DFT results

optB88-vdW gives PtPd2Tl (#123) a bulk modulus of 143 GPa.